First-principles data

| formula | system | theory | remark | Zn 1s BE shift (initial state only) vs. mean Zn BE of the defect-free film [eV] | initial-state chemical shift of the Zn 1s XPS binding energy from the same atom's defect-free value [eV] |
|---|---|---|---|---|---|
| amorphous InGaZnO4 | Zn atom (bonded to 6 O; 3.46 Å from the defect) at an O vacancy (charge 0; the missing O was bonded to 2 In and 2 Ga; nearest metals In at 1.6 Å, Ga at 2.0 Å, Ga at 2.4 Å, In at 2.6 Å and Zn at 2.9 Å) | r²SCAN | not checked against measurements; a learned potential made the glass; with the core hole its sign may differ | -0.36 | 0.11 |